Crystal; Space group; Theory; Remark; Result
RbLiLu2O4; Amm2; r2SCANh; -; cell volume per atom 14.5 Å³ per atom
TiV2Sb; P42/mmc; DFT (PBE); -; "mass per unit volume 7.09 g/cm^3; energy above the convex hull of competing phases 52 meV per atom; E_coh 4.92 eV per atom; total DOS at the Fermi energy 1.38 per eV per atom"
Fe7As; C2/m; r2SCAN meta-GGA; -; "mass per unit volume 8.05 g/cm^3; energy above the convex hull of competing phases 8 meV per atom; E_coh 4.48 eV per atom; total DOS at the Fermi energy 0.44 per eV per atom"
BaBeSn2S6; P1; r2SCAN+rVV10; -; cell volume per atom 24.1 Å³ per atom
strontium scandate; Pnma; r2SCAN meta-GGA; -; net magnetic moment μ 0.00 μB/atom
TcOF2; Cc; r2SCAN+rVV10; -; "mass per unit volume 5.10 g/cm^3; energy above the convex hull of competing phases -14 meV per atom; E_coh 4.97 eV per atom"
Ta3Ni2C3; P4/nmm; r2SCAN meta-GGA; -; net magnetic moment μ 0.00 μB/atom
Gd2MgPd2; P4/mbm; r2SCAN meta-GGA; -; "mass per unit volume 8.07 g/cm^3; energy above the convex hull of competing phases 4 meV per atom; E_coh 4.31 eV per atom; total DOS at the Fermi energy 0.63 per eV per atom"
DyScGe; I4/mmm; r2SCAN meta-GGA; 4f moments left out; net magnetic moment μ 0.29 μB/atom
Cs4PtSn4; P42/n; r2SCAN+rVV10; -; net magnetic moment μ 0.00 μB/atom
cesium hexaiodozirconate; Fm-3m; DFT (PBE); -; heat of formation -1.28 eV per atom
AgFeCl6; P2/m; r2SCAN+rVV10; -; "mass per unit volume 3.31 g/cm^3; energy above the convex hull of competing phases 51 meV per atom; E_coh 2.76 eV per atom"